formula; space group; system; method; remark; surface energy [J/m2]
MoCo2; P63/mmc; (10-10) surface, 4.0 Å film; EAM (force field); -; 2.20
CuAu2Te4; C2/m; (110) surface, 7.9 Å film; HSE; doubtful: it includes the strain energy of another functional's geometry; 0.08
WCr; P4/nmm; (001) surface, 6.0 Å film; r²SCAN; -; 4.03
YNi2Zn4; I4/mmm; (100) surface, 9.5 Å film; r²SCAN; -; 1.36
Zr4NiZn3; P4/mmm; (110) surface, 11.5 Å film; SCAN+rVV10; doubtful: it includes the strain energy of another functional's geometry; 1.93
Ti3Sn; Cmcm; (110) surface, 10.0 Å film; GGA-PBEsol; -; 1.74
InAl3N2As2; P3m1; (11-20) surface, 9.1 Å film; vdW-DF3-opt2; doubtful: it includes the strain energy of another functional's geometry; 0.48
TiIr2; Cmmm; (100) surface, 7.7 Å film; TM; -; 3.55
orthorhombic CaGeO3 perovskite; -; (001) surface, 5.3 Å film; MACE-MPA-0 (machine-learned potential); doubtful; 0.82
CaGaAl2; Pnma; (001) surface, 11.3 Å film; GGA-PBEsol; -; 0.96
CoAsO4; Imma; (110) surface, 6.0 Å film; GGA-PBEsol; -; 1.02
Zr5Te4; I4/m; (001) surface, 5.7 Å film; GGA-PBEsol; -; 1.25